compound, space group, system, functional, WF [eV]
Mg4Rh2Ag3, P-3m1, "(10-10) surface, film 11.5 angstroms in thickness", LDA, 3.96
LaCoN3, C2/m, "(010) surface, 6.0 Å film", r²SCAN+rVV10, 2.49
MgSc4Al5, P4/mmm, "(110) surface, film 6.7 angstroms in thickness", r2SCAN, 3.93
RuPtO4, P2_1/c, "(010) surface, film 6.7 angstroms in thickness", LDA, 6.43
Ti5WCo4, P4/mmm, "(110) surface, film 6.4 angstroms in thickness", PBEsol, 4.40
GeSi3C, R-3m, "(11-20) surface, film 3.6 angstroms in thickness", HISS, 4.25
ScAuAg, P4/nmm, "(100) surface, film 7.0 angstroms in thickness", HSE06, 3.70
Sc4TiSb5, I4/mmm, "(001) surface, film 14.4 angstroms in thickness", vdW-DF2, 4.41